DFT results

## NbGaBr6 (R-3)
r2SCAN results
average electron effective mass: 0.54 m_e

## CdMg6O7 (I4/mmm)
LDA results
average electron effective mass: 0.41 m_e

## Al3RhS6 (R-3)
MVS results
average electron effective mass: 0.76 m_e

## AgS2Y (P2/m)
r2SCAN+D3(BJ) results
remark: doubtful
average electron effective mass: 0.82 m_e

## AlCuS4Sn (I-4)
HISS results
average electron effective mass: 0.31 m_e

## At2Zn (P42/nmc)
r2SCAN+D4+SOC results
average electron effective mass: 0.12 m_e

## AuCuGeS4Zn (I-4)
HISS results
average electron effective mass: 0.20 m_e

## H2AsPZrO6 (P3m1)
HLE17 results
remark: doubtful
average electron effective mass: 1.37 m_e